compound  space group  case  theory  remark  result
cubic EuHg  #221  -  HSE06  -  calculated E_gap 0.00 eV
HfPt2S6  R-3  -  rVV10  -  calculated direct band gap 1.331 eV
orthorhombic CsRu2AsP  #63  -  BEEF-vdW  -  formation energy from the elements -0.51 eV per atom
tetragonal Al3P2Sb  #119  mercury-on-aluminum substitution (next to 2 P and 2 Sb), 1 of 15 replaced  r²SCAN-L  -  calculated max. energy gap near E_F 0.780 eV; calculated HOMO-LUMO energy gap ΔE_HL 0.000 eV
hexagonal TiTa2AlC2  #194  neutral carbon vacancy defect, 48-atom supercell  HSE06  -  D(E) averaged from about 0.4 eV below to about 0.4 eV above E_F 0.221 states/eV per atom
Sc2CoAs  Amm2  -  r2SCAN  -  D(E) averaged from about 0.2 eV below to about 0.2 eV above E_F 0.682 states/eV per atom; avg. Fermi velocity v_F 2.039 10⁵ m/s
tetragonal SnGeSi4  #119  -  r2SCAN  -  cell volume per atom 22.7 Å3/atom
cubic Mg3Ni2Ga  #227  -  HSEsol  -  D(E) averaged from about 0.4 eV below to about 0.4 eV above E_F 0.329 states/eV per atom
MgPb2S3  P-3m1  (11-20) surface, 12.0 Å film  r2SCAN  doubtful: the cells may differ in a second way, such as a distortion that only some of them made, so their differences needn't come from the stated change  CBM depth below vacuum 3.28 eV
tetragonal Pt8In  #139  (100) facet, film thickness 4.2 Å  PBEsol  -  electron work function 5.32 eV
tetragonal Ti5Rh4Pt  #123  (101) facet, film thickness 11.4 Å  HSE06  doubtful: it includes the strain energy of another functional's geometry  surface energy γ 2.10 J/m^2
tetragonal HfTi2Al4  #139  (101) facet, film thickness 4.1 Å  HISS  -  calculated E_gap 0.00 eV